DFT results

1. GdMnRuH₆ (F4̄3m, No. 216): r2SCAN meta-GGA average volume per atom 9.1 Å³ per atom
2. indium(III) bromide (P2₁/c, No. 14): r2SCAN+rVV10 enthalpy of formation -0.91 eV per atom [lab value: InBr3 (C2/m): formation enthalpy -411.1 kJ/mol (298 K)]
3. MnTa₃O₆ (P6₃/mcm, No. 193): DFT (PBE) D_calc 9.19 g/cm³, decomposition energy (negative if stable) 214 meV per atom, cohesive energy 6.91 eV per atom, total density of states (TDOS) at E_F 0.17 per eV per atom
4. AgBrCl₄ (C2/c, No. 15): DFT (PBE) computed smallest direct band-gap energy E_g,dir 1.44 eV
5. LaRhPd2 (P4/mmm): DFT (PBE) average volume per atom 18.5 Å³ per atom
6. U₂V (P6/mmm, No. 191): DFT (PBE) computed energy gap 0.00 eV
7. BaPtSb (Pnma, No. 62): r2SCAN meta-GGA shear modulus 30 GPa, Young's modulus E 79 GPa
8. ordered CrAs₀.₅P₁.₅ (C2/m, No. 12): r2SCAN meta-GGA highest magnetic moment on any atom 2.31 Bohr magnetons, J_s 0.00 T, energy by which FM order is favored over the best competing order -149 meV per magnetic atom
9. CoAlO₃ (C2/m, No. 12): r2SCAN+U computed energy gap 2.49 eV
10. iron(III) tantalate (I4₁md, No. 109): r2SCAN+rVV10 maximum altermagnetic spin splitting 0.86 eV, average altermagnetic spin splitting 0.183 eV
11. VFeB₂ (Pmc2₁, No. 26): r2SCAN meta-GGA enthalpy of formation -0.55 eV per atom
12. CrNb₂O₆ (P4₂/mnm, No. 136): r2SCAN+U+rVV10 D_calc 5.55 g/cm³, decomposition energy (negative if stable) 4 meV per atom